r2SCAN meta-GGA run on Cu₃OCl₂ (space group No. 44) finished: average volume per atom = 16 Å³ per atom
r2SCAN+rVV10 run on ThBi₂O₄I₂ (space group No. 139) finished: theoretical density = 8.41 g/cm³, decomposition energy (negative if stable) = 26 meV atom⁻¹, cohesive energy per atom = 4.98 eV per atom
r2SCAN meta-GGA run on zirconium phosphide Zr₃P (space group No. 86) finished: ΔEf = -0.9 eV per atom
r2SCAN meta-GGA run on hafnium iron germanide Hf₄Fe₄Ge₇ (space group No. 139) finished: theoretical density = 10.43 g/cm³, decomposition energy (negative if stable) = 10 meV atom⁻¹, cohesive energy per atom = 5.19 eV per atom, N(EF) = 0.43 per eV per atom
r2SCAN meta-GGA run on rhodium bismuth antimonide Rh₂BiSb (space group No. 31), (101) face finished: Ead (intact H₂, r2SCAN) = -0.18 eV
r2SCAN meta-GGA run on SnAlTi₄B₃N (space group No. 187) finished: decomposition energy (negative if stable) = 54 meV atom⁻¹, N(EF) = 0.33 per eV per atom
r2SCAN meta-GGA run on antiperovskite ZnCo₃N(100) surface finished: surface energy per unit area = 1.8 J/m^2
r2SCAN meta-GGA run on Fe2NiPt2Cu (space group Fdd2) finished: shear modulus = 68 GPa, Young's modulus of elasticity = 183 GPa
HSE06 hybrid DFT run on scandium chromium oxide Sc₂Cr₃O₁₂ (space group No. 2) finished: computed E_gap = 3.7 eV
r2SCAN meta-GGA run on ZnHf6N3 (space group P21/m), (100) surface finished: work function Φ = 3.8 eV
r2SCAN meta-GGA run on Ca₅Si₂IF (space group No. 140) finished: average volume per atom = 27 Å³ per atom
r2SCAN+D4 run on 1T-HfTe2 (space group P-3m1) finished: total magnetic moment per atom = 0.0 μB per atom